Simulation summary

DFT-PBEsol gives the (100) surface of Ag5Se2S (Imm2) (6.6 Å film) (remark: doubtful: the cells may differ in a second way, such as a distortion that only some of them made, so their differences needn't come from the stated change) an E_vac − EF of 5.46 eV.